C15H19ClN2Pd (P-1) / r²SCAN+rVV10 shifted to the HSE06 gap / onset of direct absorption at 1 per μm: 3.44 eV / calculated onset above band gap: 0.01 eV / onset of direct absorption at 10 per μm: 4.49 eV / direct absorption at 589 nm: 0.00 per μm / efficiency of an ideal solar cell 0.5 μm thick by direct absorption: 0.7 %
huanzalaite (magnesium wolframate) / r²SCAN shifted to the HSE06 gap / onset of direct absorption at 1 per μm: 4.95 eV / calculated onset above band gap: 0.08 eV / onset of direct absorption at 10 per μm: 5.17 eV / direct absorption at 589 nm: 0.00 per μm / efficiency of an ideal solar cell 0.5 μm thick by direct absorption: 0.0 %